Calculated properties

According to ωB97M-V/C-PCM//B3LYP-D4, the breaking of the In-N bond in [In(OH)₃-NH₂]⁻ (a model cluster for InN under alkaline conditions) by H₃PO₄ in aqueous solution (3 additional explicit water molecules, 1 M etchant, pathway in which the metal first binds the incoming group) (remark: this method missed its lab check; the metal has fewer neighbors than in many solids, so may react far more easily than its film; the metal may hold too few waters; ωB97M-V's barriers on metals are below measured ones) has a ΔG‡ at 25 °C (maximum rise in G from the reactants or any prior on- or off-path minimum) of 49.3 kJ mol⁻¹.
At the DLPNO-CCSD(T)/CBS//B3LYP-D4 plus ωB97M-V/SMD solvation level, the water-induced splitting of the Si–N linkage of Si(NH₂)₂(OH)-NHSiH₃ (a molecular model of silicon nitride) in aqueous media (neat H₂O, associative path, 2 added explicit H₂O) (remark: this method missed its lab check; ωB97M-V's Si-N barriers are far below those from measured etch rates) shows a ΔG‡(25 °C, largest rise from reactants or any earlier minimum) of 74.3 kJ mol⁻¹ and a lg(k/s⁻¹) per bond from Eyring theory in pure H2O at 25 °C of -0.2.
At the r2SCAN-D4/SMD//B3LYP-D4 level, the aqueous InF₂(H₂O)-NHIn(OH)₂(H₂O) + HF reaction (In–N cleavage, InN cluster model) (3 additional explicit water molecules, 1 M etchant, pathway in which the metal first binds the incoming group) (remark: this method missed its lab check; the metal has fewer neighbors than in many solids, so may react far more easily than its film; the metal may hold too few waters; ωB97M-V's barriers on metals are below measured ones; forms with a further bridge, which can be much lower, were left out) shows a ΔG‡(25 °C, largest rise from reactants or any earlier minimum) of 70.3 kJ mol⁻¹ and a log10 k (Eyring, per bond, k in s⁻¹, 25 °C, 1 M etchant) of 0.5.
At the ωB97M-V/C-PCM//B3LYP-D4 level, Zn-O bond cleavage of the Zn(OH)(H₂O)₂-OSn(OH)₃ cluster for an oxide of In, Ga, Zn or Sn such as IGZO or ITO, by oxalic acid in aqueous solution (3 additional explicit water molecules, 1 M etchant, pathway in which the metal first binds the incoming group) (remark: this method missed its lab check; the metal has fewer neighbors than in many solids, so may react far more easily than its film; the metal may hold too few waters; ωB97M-V's barriers on metals are below measured ones; forms with a further bridge, which can be much lower, were left out) shows a ΔG‡(25 °C, largest rise from reactants or any earlier minimum) of 7.6 kJ mol⁻¹ and a log10 k (Eyring, per bond, k in s⁻¹, 25 °C, 1 M etchant) of 11.5.
According to PBE0-D3(BJ)/SMD//B3LYP-D4, HF₂⁻ attack on Zn(OH)(H₂O)₂–OIn(OH)₂(H₂O) with Zn–O bond rupture in water (molecular model of indium, gallium, zinc or tin oxides such as IGZO or ITO) (3 additional explicit water molecules, 1 M etchant, pathway in which the metal first binds the incoming group) (remark: this method missed its lab check; the metal has fewer neighbors than in many solids, so may react far more easily than its film; the metal may hold too few waters; ωB97M-V's barriers on metals are below measured ones; forms with a further bridge, which can be much lower, were left out) has a ΔG‡ at 25 °C (maximum rise in G from the reactants or any prior on- or off-path minimum) of 35.5 kJ mol⁻¹ and a log10 k (Eyring, per bond, k in s⁻¹, 25 °C, 1 M etchant) of 6.6.
At the PBE0-D3(BJ)/SMD//B3LYP-D4 level, Si-Si scission by F⁻(aq) (Si model cluster: Si(OH)₃-Si(SiH₃)₃) (3 added explicit waters, c(etchant) = 1 mol/L, along the associative path) (remark: this method missed its lab check) shows a ΔG‡(25 °C, largest rise from reactants or any earlier minimum) of 47.3 kJ mol⁻¹ and a log10 k (Eyring, per bond, k in s⁻¹, 25 °C, 1 M etchant) of 4.5.
At the ωB97M-V/SMD//B3LYP-D4 level, Sn–O bond cleavage by F⁻ in the tin silicate cluster model SnF₃-OSi(OH)₃ in aqueous solution (3 additional explicit water molecules, 1 M etchant, pathway in which the metal first binds the incoming group) (remark: this method missed its lab check; rough, as its top isn't a saddle; the metal has fewer neighbors than in many solids, so may react far more easily than its film; the metal may hold too few waters; ωB97M-V's barriers on metals are below measured ones; forms with a further bridge, which can be much lower, were left out) shows a ΔG‡(25 °C, largest rise from reactants or any earlier minimum) of 70.5 kJ mol⁻¹ and a log10 k (Eyring, per bond, k in s⁻¹, 25 °C, 1 M etchant) of 0.4.
At the r2SCAN-D4/SMD//B3LYP-D4 level, Si-O bond breaking by F⁻(aq) in SiO₂ modeled as a Si(OSiH₃)F₂-OSiH₃ cluster (4 added explicit waters, c(etchant) = 1 mol/L, along the associative path) (remark: this method missed its lab check) shows a ΔG‡(25 °C, largest rise from reactants or any earlier minimum) of 35.7 kJ mol⁻¹ and a log10 k (Eyring, per bond, k in s⁻¹, 25 °C, 1 M etchant) of 6.5.
At the ωB97M-V/C-PCM//B3LYP-D4 level, the aqueous cleavage of the Si-C bond of SiF3-CH=CH2 (a cluster model of a low-k film, as made or after a plasma) by acid hydrolysis with H3O⁺ (3 added explicit waters, c(etchant) = 1 mol/L, along the associative path) (remark: this method missed its lab check; probably too high, as the hydronium must stay beside the bond) shows a ΔG‡(25 °C, largest rise from reactants or any earlier minimum) of 161.4 kJ mol⁻¹ and a log10 k (Eyring, per bond, k in s⁻¹, 25 °C, 1 M etchant) of -15.5.
According to ωB97M-V/SMD//B3LYP-D4, the aqueous-phase oxidation of SiF₃-Ge(GeH₃)₃ (a cluster representing SiGe) at the Si-Ge bond by the HO₂⁻ ion (3 addl. explicit H2O, 1 M etchant, alt. path (not lowest found), stepwise oxidation) (remark: this method missed its lab check; rough, as a constrained structure stands in for a saddle; ωB97M-V's barriers for Ge and SiGe are far above those from measured etch rates) has a ΔG‡(25 °C, largest rise from reactants or any earlier minimum) of 56.1 kJ mol⁻¹.
According to ωB97M-V/C-PCM//B3LYP-D4, the reaction of Si(OH)₃-OH with OH⁻ in water that cleaves its Si-O bond (etchant at 1 mol/L, no additional explicit waters, associative path) (remark: this method missed its lab check; with so few waters the barrier may be far off) has a ΔG‡(25 °C, largest rise from reactants or any earlier minimum) of 51.3 kJ mol⁻¹ and a log10 k (Eyring, per bond, k in s⁻¹, 25 °C, 1 M etchant) of 3.8.
According to ωB97M-V/C-PCM//B3LYP-D4, the oxidation of SiF₃–Ge(SiH₃)₃ (SiGe model cluster) at the Si–Ge bond by CH3COOOH(aq) (3 addl. explicit H2O, 1 M etchant, alt. path (not lowest found), stepwise oxidation) (remark: this method missed its lab check; ωB97M-V's barriers for Ge and SiGe are far above those from measured etch rates) has a ΔG‡(25 °C, largest rise from reactants or any earlier minimum) of 59.0 kJ mol⁻¹.
At the PBE0-D3(BJ)/SMD//B3LYP-D4 level, Si–Si bond scission by HF₂⁻ in water for the silicon model cluster Si(OH)₃–SiH₂SiH₃ (plus 3 explicit H2O, etchant conc. 1 M, proceeding associatively on a path other than the lowest found) (remark: this method missed its lab check) shows a ΔG‡(25 °C, largest rise from reactants or any earlier minimum) of 55.4 kJ mol⁻¹.
At the LC-ωPBE-D3(BJ)/SMD//B3LYP-D4 level, the aqueous cleavage of the Si-O bond of Si(OCH3)2(CH=CH2)-OCH3 by acid hydrolysis with H3O⁺ (plus 3 explicit H2O, etchant conc. 1 M, proceeding associatively on a path other than the lowest found) (remark: this method missed its lab check; probably too high, as the hydronium must stay beside the bond) shows a ΔG‡(25 °C, largest rise from reactants or any earlier minimum) of 82.1 kJ mol⁻¹.
According to ωB97M-V/SMD//B3LYP-D4, the aqueous cleavage of the Si-Sb bond of SiH2(OH)-SbH2 (a cluster model of antimony-doped silicon) by HF with H3O⁺ (3 further explicit waters, etchant at 1 mol/L, its parts already together, associative path) (remark: this method missed its lab check) has a ΔG‡(25 °C, largest rise from reactants or any earlier minimum) of 71.2 kJ mol⁻¹ and a log10(k_Eyring/s⁻¹) per bond at 25 °C with 1 mol/L pre-associated etchant of 0.3.
At the ωB97M-V/SMD//B3LYP-D4 level, N(CH₃)₄⁺-assisted Si–N cleavage by aqueous OH⁻ in the Si(CH₃)(OH)₂-NHSiH₃ model of SiCN (explicit solvation by 3 extra waters, 1 molar etchant in preassociated form, associative channel) (remark: this method missed its lab check; ωB97M-V's Si-N barriers are far below those from measured etch rates) shows a ΔG‡(25 °C, largest rise from reactants or any earlier minimum) of 69.8 kJ mol⁻¹ and a log10(k_Eyring/s⁻¹) per bond at 25 °C with 1 mol/L pre-associated etchant of 0.6.